Calculated properties

| Compound | Symmetry | System | Method | Result |
|---|---|---|---|---|
| CsRbPb2STe2 | Cm | +5.4% shear strain between [001] and [010] | r²SCANh | calculated smallest direct gap 1.881 eV |
| Si3GeO8 | Pmmm, no. 47 | - | DD-r²SCANH | calculated smallest direct gap 8.078 eV |
| HfSiO4 | I41/amd | at 20 GPa | PBE0 | calculated smallest direct gap 9.021 eV |
| NbOsSb | F-43m | - | DFT-HSE06 | calculated smallest direct gap 2.297 eV; hole mass (harmonic mean over directions) 0.488 m_e; shear modulus (Hill average) 87.18 GPa; Young's modulus (Hill average) 229.6 GPa; elastic constant C11 324.1 GPa; elastic constant C12 151.4 GPa |
| In2AlGaSe4 | I-42m | on the lattice of In2AlGaTe4 | DFT-r2SCAN | calculated smallest direct gap 0.606 eV |
| SnIn2TeO8 | Cmmm, no. 65 | at 6 GPa | DFT-HSE06 | calculated smallest direct gap 2.845 eV |
| YLiRb2I6 | Fm-3m, no. 225 | - | DFT-HSE06 | calculated smallest direct gap 4.031 eV |
| Hf2N2Se | P63/mmc, no. 194 | - | DFT-HSE06 | calculated smallest direct gap 2.819 eV |